{"compound": "bond-breaking step N2O* → N2* + O* on oxygen-precovered rhodium (111), 9.9 O nm⁻²", "system": "1.01 nm² surface supercell", "method": "harmonic transition-state theory on RPBE//rev-vdW-DF2", "remark": "the barrier may be far too high, as the path may not begin at the reactant's lowest pose; the layer rearranges into a higher form than its reference, and a lower one may exist; the search may have missed a lower arrangement of the layer; the reactant is unbound in this method, so this means little", "log10 of the rate constant of the forward reaction in s⁻¹ at 200 °C": -6.2, "log10 of the rate constant of the forward reaction in s⁻¹ at 300 °C": -3.3, "log10 of the rate constant of the forward reaction in s⁻¹ at 400 °C": -1.2}
{"compound": "PH3* → PH2* + H* on Al/Cu-terminated η2-CuAl(001) (axes b < c < a)", "method": "harmonic transition-state theory on RPBE//rev-vdW-DF2", "log10 of the rate constant of the forward reaction in s⁻¹ at 200 °C": 7.3, "log10 of the rate constant of the forward reaction in s⁻¹ at 300 °C": 8.1, "log10 of the rate constant of the forward reaction in s⁻¹ at 400 °C": 8.8, "lg(k_rev/s⁻¹) at 300 °C, site-normalised, unit coverages": 2.4, "log₁₀ of the surface reaction probability per collision from the gas phase at 300 °C": -5.2}
{"compound": "the reaction CH3CH(CH3)OH* → CH3CH(CH3)O* + H* on Ru(0001) precovered with 9.8 O per nm²", "system": "1.02 nm² cell", "method": "harmonic transition-state theory on RPBE//rev-vdW-DF2", "remark": "may be too fast, as any rise to the separated fragments isn't counted", "log10 of the rate constant of the forward reaction in s⁻¹ at 200 °C": 0.1, "log10 of the rate constant of the forward reaction in s⁻¹ at 300 °C": 2.3, "log10 of the rate constant of the forward reaction in s⁻¹ at 400 °C": 3.9}
{"compound": "surface step Al(CH3)3(ads) → Al(CH3)2(ads) + CH3(ads) on Al/Ni-terminated NiAl(110) with a preadsorbed PF3 coverage of 3.2 nm⁻²", "system": "0.94 nm² surface supercell", "method": "harmonic transition-state theory on optB88-vdW//rev-vdW-DF2", "remark": "the same calculation in rev-vdW-DF2 missed its lab check on clean surfaces' barriers; it may split as it lands", "log10 of the rate constant of the forward reaction in s⁻¹ at 200 °C": 11.0, "log10 of the rate constant of the forward reaction in s⁻¹ at 300 °C": 11.2, "log10 of the rate constant of the forward reaction in s⁻¹ at 400 °C": 11.5}